DFT results

| Compound | Space group | Case | Theory | Remark | Result |
|---|---|---|---|---|---|
| CoPd₃Ni₄ | #12 | - | DFT-HSE06 | doubtful: the run may have ended in a false, metastable or unconverged electronic or spin state | DOS within ~0.4 eV of EF 0.354 states/eV per atom; spin polarization near the Fermi level -39.60 % |
| VCrIrSi | #216 | - | AM05 | - | DOS within ~0.4 eV of EF 0.530 states/eV per atom |
| ZrNb2P | Cmcm | - | optB88-vdW | - | DOS within ~0.4 eV of EF 0.574 states/eV per atom |
| CsYbCoS₃ | #63 | neutral native Yb interstitial, supercell size: 36 atoms | DFT-PBEsol | doubtful; 4f moments left out | DOS within ~0.4 eV of EF 0.599 states/eV per atom; spin polarization near the Fermi level -20.96 %; net magnetic moment of the simulation cell (spin only) 11.48 μB; max. atomic spin moment ms 2.181 μB |